First-principles data

Crystal & Symmetry & Case & Theory & Remark & Result \\
\hline
Mo atom dissolved interstitially in amorphous GeSe$_2$ & - & total cell charge 0, mean over cells of the lowest-energy site & r2SCAN meta-GGA & not checked against measurements; a learned potential made the glass; the guest binds to a flaw of the glass in some cells; the glass settled further in some cells & formation energy with μ_Mo = E(bulk Mo) -0.15 eV; solution energy relative to an isolated Mo atom -5.77 eV \\
transition structure for gas-phase silyl-group transfer between TaF$_5$ and SiH$_4$ to form Ta(SiH$_3$)F$_4$ and HF & - & via the spin-singlet route & ωB97X-D3(BJ) & - & Ta-F distance (breaking bond) 2.33 angstrom; MBO(Ta–F) for the breaking bond 0.29; H-Si distance (breaking bond) 2.24 angstrom; MBO(H–Si) for the breaking bond 0.11; d(Ta–Si) of the forming bond 2.66 angstrom; BO_Mayer(Ta–Si) of the forming bond 0.88 \\
Hf$_2$Si & I4/mcm & vacancy on the Hf sublattice & r2SCAN meta-GGA & this method missed its lab check on diffusion in compounds & effective formation energy at 300 °C and exact stoichiometry 4.04 eV \\
reaction BH$_3$* + Cl* → BH$_2$* + HCl* on Mo(110) precovered with 5.3 Cl per nm² & - & surface cell area 1.12 nm² & rev-vdW-DF2 & the layer rearranges into a higher form than its reference, and a lower one may exist & TS B···H distance (bond cleavage) 1.77 angstrom; TS H···Cl distance (bond formation) 1.40 angstrom; TS imaginary mode frequency with a frozen slab (absolute value) 377 cm^-1; net Bader charge on the adsorbate in the activated complex -0.82 e; zero-point vibrational energy correction to the forward reaction barrier -0.10 eV \\
pristine (101) face of TiO$_2$ in the anatase structure & - & ordered monolayer of the amine C18H39N (R-NH2 → RNH2*, R = octadecyl), surface density 5.17 molecules per nm², 2 in each cell & r²SCAN+rVV10 on rev-vdW-DF2 geometries & not checked against measurements & energy change per molecule on reaction of the gas with the uncoated surface (negative if energy is released) -2.65 eV \\
first intermediate in the aqueous cleavage of the Si-N bond of Si(CH3)(OH)2-NHSiH3 (a cluster model of SiCN) by F⁻ & - & 3 further explicit waters, etchant at 1 mol/L, associative path; at this point: adduct & B3LYP-D4/C-PCM & - & Si–N_LG distance (LG: leaving group) 1.763 angstrom; Si-F bond length (entering group) 1.810 angstrom; angle subtended at the central atom by the added group and the leaving group 86 degrees \\
non-crystalline In-Zn oxide of metal composition In:Zn = 2:1 & - & O atom (bonded to 3 In and 1 Zn; 3.14 Å from the defect) at interstitial H (charge +1; as a hydroxyl; nearest metals In at 2.4 Å, In at 2.7 Å, In at 2.8 Å, In at 2.9 Å and In at 3.3 Å) & LAK on r²SCAN geometries & such values missed their lab check; a learned potential made the glass & ¹⁷O quadrupolar coupling constant C_Q -3.35 MHz \\
the gas-phase dissociation InBr3(CO) → InBr2(CO) + Br & - & - & PBE0-D3(BJ)//ωB97X-D3(BJ) & not checked against measurements & bond dissociation energy (BDE) at 0 K 3.23 eV \\
F on O's site in amorphous In-Ga-Zn oxide (In:Ga:Zn = 5:1:6) & - & at an O site originally bonded to Ga at 1.84 Å, In at 2.06 Å, In at 2.16 Å & HSE06 (relaxed in HSE06) & a learned potential made the glass; not checked against measurements; one site in one model; includes a lasting rearrangement of the glass & trap depth E$_c$ − E$_t$ (+/-) -0.79 eV \\
ScF$_3$(100), fivefold site & - & ligand transfer F* + Si(CH3)4 → CH3* + SiF(CH3)3, which hands CH3 to a top Sc atom (originally bonded to 5 F), 1.62 nm² surface cell & HSE06-D3(BJ)//r²SCAN+rVV10 & r2SCAN+rVV10 missed its lab check on barriers; the product has a lower form & overall barrier including desorption (largest rise from any state to a later one) 2.49 eV \\
the (111) twin boundary in C54 TiSi2 & - & with a the shortest axis and c the longest & PBEsol + Landauer transport & the same calculation in r2SCAN missed its lab check on pure metals' clean boundaries & resistance-area product 1.63 fΩ m²; electron reflection coefficient R (mean) 51.1 %; Landauer G/A 0.3125 ×10¹⁵ S/m² \\
gas-phase dissociation SiI(OMe)3⁺ → SiI(OMe)2 + OCH3⁺ (rearranged) & - & - & ωB97M-V//ωB97X-D3(BJ) & not checked against measurements & ΔE of dissociation at 0 K 3.38 eV \\
wurtzite AlN with Li on 4.17% of the cation sites and Ti on 8.33% of the cation sites & - & stress-free, one quasi-random Al42Ti4Li2N48 cell, single domain & HSE06 hybrid DFT & the same calculation in r2SCAN+rVV10 missed its lab check & piezoelectric charge coefficient (d33) 7.0 pm/V; piezoelectric charge coefficient (d31) -2.7 pm/V; piezoelectric charge coefficient (d15) -2.3 pm/V; substrate-clamped piezoelectric response d33,f along c 5.09 pm/V \\
gas-phase reaction Si(NMe2)2(OH)2 → Si(NMe2)(OH)2 + NMe2 & - & - & a collision-limit estimate on CCSD(T)//PBE0-D3(BJ) & not checked against measurements & log10(k∞,max/s⁻¹) at 200 °C -26.7; log10(k∞,max/s⁻¹) at 300 °C -18.5; log10(k∞,max/s⁻¹) at 400 °C -12.8 \\
α-cristobalite SiO$_2$(101) surface with 4.9 single silanol groups per nm² & - & C atom (in a molecule with no bond to the surface; bonded to 3 H and N; one of 4 alike) of intact adsorbed Hf(NEtMe)4, θ = 0.61 nm⁻² & r²SCAN ΔSCF on r²SCAN+rVV10 geometries & not checked against measurements; at best metastable, as a reacted form is lower & ΔBE(C 1s) relative to C bonded to 3 H and 1 N in Hf(NEtMe)4(g) 0.06 eV; C 1s core-level shift in the initial-state approximation, referenced to C bonded to 3 H and one N in the free Hf(NEtMe)4 molecule 0.41 eV; final-state contribution to the C 1s core-level shift relative to C bonded to 3 H and N in gas-phase Hf(NEtMe)4 -0.35 eV \\
sinoite (Si$_2$N$_2$O) & - & complex formed by F incorporated on the O sublattice and a vacancy on the Si sublattice, charge -1, spin 1, about C1 symmetry, nucleus: N with 2 Si at 1.64 to 1.65 Å, 3.1 Å from the atom with the most spin & r²SCAN on HSE06 geometries & in a test radical the isotropic part was over 25% off the all-electron value & isotropic ¹⁴N hfcc 27.7 MHz; ¹⁴N anisotropic hyperfine constant b (A∥ = a + 2b) 4.51 MHz \\
elementary step N$_2$_ads → 2 N_ads at the Si-terminated TaSi$_2$(10$\bar{1}$2) surface & - & - & rev-vdW-DF2 & - & stretched N–N distance of the dissociating bond in the transition state 1.74 angstrom; TS imaginary mode frequency with a frozen slab (absolute value) 413 cm^-1; net Bader charge on the adsorbate in the activated complex -2.52 e; zero-point vibrational energy correction to the forward reaction barrier -0.06 eV \\
gas-phase formation of Al(CH$_3$)$_2$I and AlHI$_2$ from AlH(CH$_3$)$_2$ and AlI$_3$ via ligand exchange & - & - & PBE0-D3(BJ)//ωB97X-D3(BJ) & not checked against measurements & ΔH$_{rxn}$ at 298 K -21.3 kJ mol⁻¹ \\
monoclinic (P21/c) HfO2 with Sc on 6.25% of the cation sites, compensating vacancies on 1.56% of the O sites and uncompensated vacancies on 3.12% of the O sites & - & stress-free, one quasi-random Hf30Sc2O61 cell & r²SCAN+rVV10 & not checked against measurements & mean static dielectric constant at fixed strain 17.4; ε$_∞$ (mean) 4.94; smallest principal value of ε$_r$^S (static) 14.6; intermediate principal low-frequency dielectric constant at constant strain, ionic plus electronic 17.9; highest principal static relative permittivity at constant strain 19.6 \\
gas-phase bond fission of RhOI yielding RhI + O & - & - & B2GP-PLYP-D3(BJ)//ωB97X-D3(BJ) & not checked against measurements & bond dissociation energy (BDE) at 0 K 4.03 eV \\
amorphous InGaZnO4 (cooled at 270 K/ps) & - & Ga atom (bonded to 4 O at 1.83 to 1.89 Å) (the lower in coupling of 2 such), defect-free, quenched sample 4 & HSE06 on r²SCAN geometries & such values missed their lab check; a learned potential made the glass & ⁷¹Ga quadrupolar coupling constant C_Q 11.5 MHz \\
bare Cu(111) surface & - & dichlorobis(cyclopentadienyl)hafnium adsorbed, 0.88 nm² supercell & transition-state theory on optB88-vdW//r²SCAN+rVV10 & not checked against measurements & Arrhenius E$_{des}$ for intact molecular desorption at 250 °C 0.84 eV; log10[k$_{des}$,mol (s⁻¹)] at 150 °C 7.2; log10[k$_{des}$,mol (s⁻¹)] at 250 °C 9.1; log10[k$_{des}$,mol (s⁻¹)] at 350 °C 10.4; log10[k$_{des}$,mol (s⁻¹)] at 450 °C 11.3 \\
the gas-phase dissociative electron attachment e⁻ + CH3Cl → CH2Cl⁻ + H & - & - & B2GP-PLYP-D3(BJ)//ωB97X-D3(BJ) & not checked against measurements & thermodynamic threshold (T = 0 K) 3.56 eV \\
isolated neutral As–Br diatomic system & - & lowest electronic state found, relative to the separated-atom limit & scalar-relativistic r²SCAN & not checked against measurements & E$_{int}$ at R = 0.6 Å 1050.5 eV; E$_{int}$ at R = 0.7 Å 581.9 eV; E$_{int}$ at R = 0.8 Å 339.0 eV; E$_{int}$ at R = 0.9 Å 209.1 eV; E$_{int}$ at R = 1 Å 134.4 eV; E$_{int}$ at R = 1.1 Å 88.07 eV \\